First-principles data

r²SCAN predicts that Hf1 Pb3 Se9 Ti2 [Cmmm] has a cell volume per atom of 26.9 Å^3/atom.